3-hexyne adsorbed on bare Ru(0001), coverage 0.99 per nm², intact by rev-vdW-DF2 → shortest bond from adsorbate C to surface Ru 2.11 Å